Calculated properties

Formula & Symmetry & Case & Method & Remark & Result \\
\hline
TaPt$_2$Te$_6$ & C2/m & 4.5 GPa & rev-vdW-DF2 & - & volume 25 Å³/atom \\
ordered W$_{0.5}$Mo$_{0.5}$SSe & P$\bar{6}$m2 & - & GFN1-xTB (tight binding) & doubtful: it relaxed to a cell whose proportions differ from the given one's by over 8% & lowest optical phonon at the zone centre (negative if imaginary) 24.59 cm⁻¹ \\
Fe5Pt3Ni2 & P4/mmm & - & SevenNet-0 (machine-learned potential) & - & volume 13 Å³/atom \\
MoS2 & - & sheet & HSE06@PBE & - & ionization potential 6.1 eV \\